compound, case, method, remark, binding energy Eb of the germanium 3d5/2 level with respect to the vacuum level on a scale anchored to one measured peak [eV], EB(Ge 3d5/2) − EB(substrate Ge 3d5/2) [eV], ΔBE_initial(Ge 3d5/2) vs. substrate peak [eV], final-state (screening) contribution to the Ge 3d5/2 binding energy shift from the substrate line [eV]
"Ge(100)-(2×1) with two H atoms per dimer, one at each end", surface Ge atom (bonded to 4 Ge; 1.3 Å below the surface's top heavy atom; one of 8 alike), r2SCAN ΔSCF on r2SCAN+rVV10 geometries, a 3p hole stands in for the 3d one, 33.65, 0.00, -0.06, 0.06